DFT results

We ran r²SCAN+U with the gap of HSE06, with independent particles on HfVBr6 [P-31m] and found that its film's extinction coefficient k at 248 nm is 0.63 and its film's refractive index n at 248 nm is 2.45.
We ran r²SCAN with the gap of HSE06, with independent particles on Sr8Bi4H2O [I4/mmm] and found that its film's extinction coefficient k at 248 nm is 1.92 and its film's refractive index n at 248 nm is 1.81.
When Hf2PtCu [P21/m] is calculated with r²SCAN, with independent particles, the film's extinction coefficient k at 248 nm is 2.14 and the film's refractive index n at 248 nm is 2.42.
When LuCu2O4 [I41/a] is calculated with r²SCAN+U with the gap of HSE06, with independent particles, the film's extinction coefficient k at 248 nm is 1.26 and the film's refractive index n at 248 nm is 1.96.
When Ca2MnO4 [I4/mmm] is calculated with r²SCAN with the gap of HSE06, with independent particles, the film's extinction coefficient k at 248 nm is 1.30 and the film's refractive index n at 248 nm is 2.31.
We ran r²SCAN, with independent particles on Ba3LaO4 [C2/m] and found that its film's extinction coefficient k at 248 nm is 0.35 and its film's refractive index n at 248 nm is 2.23.
We ran r²SCAN+U with the gap of HSE06, with independent particles on AcFeO3 [Pm-3m] and found that its film's extinction coefficient k at 248 nm is 0.72 and its film's refractive index n at 248 nm is 3.15.
When InZr4N3 [P63/mmc] is calculated with r²SCAN, with independent particles, the film's extinction coefficient k at 248 nm is 1.62 and the film's refractive index n at 248 nm is 2.23.